DFT results

1. CuAlSTe (space group I212121, No. 24): vdW-DF2 (remark: doubtful) direction-averaged hole mass mh (harmonic mean) 0.338 m₀
2. Ba2ZnO3 (barium zinc oxide) (space group Pnma, No. 62): r2SCAN (remark: doubtful) direction-averaged hole mass mh (harmonic mean) 1.562 m₀
3. Ba2ScBiO6 (barium scandium bismuth oxide) (space group Fm-3m, No. 225): r²SCAN+rVV10 (remark: doubtful) direction-averaged hole mass mh (harmonic mean) 1.172 m₀
4. Li2Mg2AlGaO6 (space group C2, No. 5): r2SCAN (remark: doubtful) direction-averaged hole mass mh (harmonic mean) 1.261 m₀